{"compound": "monoclinic HfO2", "space_group": "P21/c", "system": "N on O's site next to Ti on Hf's site, charge +2, spin 1/2, on the O site with 3 Hf at a mean 2.08 Å, about C1 symmetry, nucleus: Ti with 6 O at 1.92 to 2.26 Å and 1 N at 2.01 Å, part of the defect, 2.01 Å from the atom with the most spin", "method": "r²SCAN on HSE06 geometries", "remark": "transition-metal guests' couplings missed their lab check; the orbital term is left out, and may be large; in a test radical the isotropic part was over 25% off the all-electron value", "axial component of the ⁴⁷Ti hyperfine tensor, (A∥ − a_iso)/2 [MHz]": -0.45}
{"compound": "rutile TiO₂", "space_group": "P4₂/mnm, No. 136", "system": "Ga–vacancy defect pair (Ga(Ti)–V(O)), charge 0, spin 1/2, about C1 symmetry, nucleus: Ti with 6 O at 1.86 to 2.03 Å, 2.83 Å from the atom with the most spin", "method": "r²SCAN on HSE06 geometries", "remark": "hardly checked against measurements for such a metal; the defect's images may have set the spin's place; the orbital term is left out, and may be large; in a test radical the isotropic part was over 25% off the all-electron value", "axial component of the ⁴⁷Ti hyperfine tensor, (A∥ − a_iso)/2 [MHz]": -1.62}
{"compound": "4H-SiC", "system": "Ti–O defect pair (Ti(Si)–Oᵢ), 4H polytype, charge -1, spin 1/2, on the quasi-cubic site of Si, about Cs symmetry, nucleus: Ti with 1 O at 1.95 Å and 4 C at 2.03 to 2.08 Å, part of the defect and with the most spin", "method": "PBEsol on HSE06 geometries", "remark": "transition-metal guests' couplings missed their lab check; this charge is never the stable one; sensitive to the k-mesh; rough, as it's sensitive to the k-mesh; the orbital term is left out, and may be large", "axial component of the ⁴⁷Ti hyperfine tensor, (A∥ − a_iso)/2 [MHz]": -6.97}